At the r2SCAN+rVV10 level, triclinic C26H22MnN12 (#2) shows a stiffness coefficient c45 of 0.1 GPa, a stiffness coefficient c46 of -1.0 GPa and a stiffness coefficient c56 of -3.0 GPa.
At the r2SCAN level, orthorhombic Pd4HfScSi2 (#38) shows a stiffness coefficient c44 of 80.5 GPa, a stiffness coefficient c55 of 61.9 GPa and a stiffness coefficient c66 of 92.6 GPa.
At the r2SCAN level, Sc2Fe2Si2C (C2/m) shows a stiffness coefficient c44 of 118 GPa, a stiffness coefficient c55 of 85.2 GPa, a stiffness coefficient c66 of 78.3 GPa, a stiffness coefficient c15 of 31.1 GPa, a stiffness coefficient c25 of 16.1 GPa and a stiffness coefficient c35 of -10.0 GPa.
At the r2SCAN+rVV10 level, triclinic C12H11NO2S (#2) shows a stiffness coefficient c11 of 15.7 GPa, a stiffness coefficient c12 of 4.6 GPa, a stiffness coefficient c13 of 9.6 GPa, a stiffness coefficient c22 of 25.3 GPa, a stiffness coefficient c23 of 8.5 GPa and a stiffness coefficient c33 of 24.0 GPa.
At the r2SCAN+rVV10 level, Y4AsTe3 (Cmmm) shows a stiffness coefficient c44 of 24.1 GPa, a stiffness coefficient c55 of 74.8 GPa and a stiffness coefficient c66 of 24.1 GPa.
At the r2SCAN level, tetragonal GaZrSc2C (#123) shows a stiffness coefficient c11 of 262 GPa, a stiffness coefficient c12 of 40.1 GPa, a stiffness coefficient c13 of 42.9 GPa, a stiffness coefficient c33 of 306 GPa, a stiffness coefficient c44 of 84.1 GPa and a stiffness coefficient c66 of 85.2 GPa.
At the r2SCAN level, rhombohedral Ni4SrSb2 (#166) shows a stiffness coefficient c11 of 183 GPa, a stiffness coefficient c12 of 76.1 GPa, a stiffness coefficient c13 of 57.6 GPa, a stiffness coefficient c33 of 119 GPa, a stiffness coefficient c44 of 32.1 GPa and a stiffness coefficient c14 of 37.2 GPa.
At the r2SCAN+rVV10 level, monoclinic AuY4Te2Se (#10) shows a stiffness coefficient c11 of 113 GPa, a stiffness coefficient c12 of 38.8 GPa, a stiffness coefficient c13 of 50.1 GPa, a stiffness coefficient c22 of 115 GPa, a stiffness coefficient c23 of 53.0 GPa and a stiffness coefficient c33 of 98.5 GPa.
At the r2SCAN level, tetragonal PtFe2V (#123) shows a stiffness coefficient c11 of 253 GPa, a stiffness coefficient c12 of 145 GPa, a stiffness coefficient c13 of 144 GPa, a stiffness coefficient c33 of 264 GPa, a stiffness coefficient c44 of 135 GPa and a stiffness coefficient c66 of 141 GPa.
According to r2SCAN+rVV10, monoclinic BiCoY3 (#11) has a stiffness coefficient c46 of -0.7 GPa.
According to r2SCAN+rVV10, triclinic YAsS4 (#2) has a stiffness coefficient c24 of -1.9 GPa, a stiffness coefficient c25 of -0.2 GPa, a stiffness coefficient c26 of 0.1 GPa, a stiffness coefficient c34 of 3.7 GPa, a stiffness coefficient c35 of 0.1 GPa and a stiffness coefficient c36 of 0.7 GPa.
According to r2SCAN+rVV10, monoclinic Sn2SiS4 (#14) has a stiffness coefficient c46 of 1.5 GPa.